gas-phase reaction NbBr4⁻ → NbBr3⁻ + Br; ωB97M-V//ωB97X-D3(BJ) (remark: not checked against measurements); energy change on dissociation at 0 K: 3.85 eV
gas-phase reaction RuOBr2⁻ → RuBr2 + O⁻; ωB97M-V//ωB97X-D3(BJ) (remark: not checked against measurements; unsure, as CCSD(T) disagrees); energy change on dissociation at 0 K: 5.80 eV
gas-phase dissociation c-C5F10⁺ → C5F9 (SMILES F[C]1C(F)(F)C(F)(F)C(F)(F)C1(F)F) + F⁺, parent molecule: decafluorocyclopentane; ωB97M-V//ωB97X-D3(BJ) (remark: not checked against measurements); energy change on dissociation at 0 K: 10.48 eV
gas-phase dissociation Mn(MeCp)(CO)3⁻ → Mn(CO)3⁻ + MeCp; ωB97M-V//ωB97X-D3(BJ) (remark: not checked against measurements; the double hybrid and the other functionals disagree; a structure keeps a stray imaginary mode; a ground state's spin is unsure; spin-contaminated; the ion is at best metastable; a dipole-bound anion wouldn't show in this basis); energy change on dissociation at 0 K: 3.38 eV
gas-phase reaction SnBrI2⁻ → SnI2 + Br⁻; ωB97M-V//ωB97X-D3(BJ) (remark: not checked against measurements); energy change on dissociation at 0 K: 2.26 eV
the gas-phase dissociation AcOMe⁻ (in loosely held pieces) → OAc⁻ + CH3, parent molecule: methyl acetate; ωB97M-V//ωB97X-D3(BJ) (remark: not checked against measurements; the ion is at best metastable); energy change on dissociation at 0 K: 0.18 eV
the gas-phase dissociation AsOI⁻ → AsI⁻ + O; ωB97M-V//ωB97X-D3(BJ) (remark: not checked against measurements); energy change on dissociation at 0 K: 5.38 eV
removal of one neutral chlorine atom from TaCl4(OAc)⁺ in vacuum to leave TaCl3(OAc)⁺; ωB97M-V//ωB97X-D3(BJ) (remark: not checked against measurements); energy change on dissociation at 0 K: 0.60 eV
gas-phase dissociation EtSH⁺ → CH3CH2S⁺ (rearranged) + H, parent molecule: ethanethiol; ωB97M-V//ωB97X-D3(BJ) (remark: not checked against measurements); energy change on dissociation at 0 K: 1.63 eV
the gas-phase dissociation AlClI⁻ → AlI⁻ + Cl; ωB97M-V//ωB97X-D3(BJ) (remark: not checked against measurements); energy change on dissociation at 0 K: 5.21 eV
the gas-phase dissociation SF2Br⁻ → SF2⁻ + Br; ωB97M-V//ωB97X-D3(BJ) (remark: not checked against measurements); energy change on dissociation at 0 K: 2.61 eV
the gas-phase dissociation Ti(C5Me5)(OMe)⁻ → Ti(OMe) + C5Me5⁻; ωB97M-V//ωB97X-D3(BJ) (remark: not checked against measurements; a ground state's spin is unsure; more diffuse functions might bind the anion more); energy change on dissociation at 0 K: 3.19 eV